Calculated properties

[DFT-LDA] tetragonal germanium dioxide, +4.5% shear, axes [001] and [110] (remark: without LO-TO splitting): highest zone-center phonon frequency = 842 cm-1; vs measured: unstrained GeO2 (rutile, P42/mnm): highest zone-centre phonon = 870 cm⁻¹ (single crystal, B2g, Raman)
[r²SCAN+SOC] ordered HfPtZn₀.₅Hg₀.₅ (P1̄): density of states within about 0.4 eV of the Fermi level = 0.363 states/eV per atom
[r²SCANh+SOC] ordered Cs₀.₇₅Rb₀.₂₅PbI₃ (Pm) (remark: doubtful: it includes the strain energy of another functional's geometry): energy of mixing from CsPbI3 and RbPbI3 in the Pnma structure = -0.105 meV/atom
[PET-OMat-S (machine-learned potential)] K₂AlO₂F (P3̄m1): lowest optical phonon at the zone centre (negative if imaginary) = 110.7 cm⁻¹
[hybrid DFT (HSE06)] germanium monoxide (P4/nmm): calculated band gap = 1.5 eV
[DFT (r2SCAN)] MoAu₈ (I4/mmm): lowest optical phonon at the zone centre (negative if imaginary) = 61.10 cm⁻¹
[HISS+SOC] Nb₂Pt (I4/mcm), -0.8% isotropic strain within the (001) plane: volume = 17 Å³/atom
[MACE-MPA-0 (machine-learned potential)] Ti3Ni2Ag3 (P-62m): volume = 16 Å³/atom
[PET-MAD-S 1.6 (machine-learned potential)] HfZr₂MoN₄ (P6̄m2): formation energy = -1.5 eV/atom
[DFT (r2SCAN)] MnCo5 (P-62m) (remark: doubtful): formation energy = 0.1 eV/atom
[DFT (r2SCAN)] TiReSi (P6̄2m): phonon-limited resistivity at 300 K = 56 μΩ cm
[PET-OMat-S+D3(BJ) (machine-learned potential)] MgHg3S4 (I-42m): elastic constant C44 = 25.63 GPa, Poisson's ratio (Hill average) = 0.362, longitudinal speed of sound in a polycrystal = 3.568 km/s, transverse speed of sound in a polycrystal = 1.658 km/s, elastic Debye temperature = 190.3 K
[DFT (PBEsol)] V₄Ta (R3̄m): volume = 14 Å³/atom
[DFT (r2SCAN)] SrThF₆ (R3̄): mean electron effective mass = 0.67 m_e
[DFT-LDA] ordered CdS₀.₅Te₀.₅ (R3̄m), P = 2 GPa: density of states within about 0.2 eV of the Fermi level = 0.261 states/eV per atom, mean Fermi velocity = 5.668 10⁵ m/s
[DFT (r2SCAN)] LaAuGa (Imm2): electron-phonon coupling constant λ = 0.276, electrons' mean free path at 300 K = 7.815 nm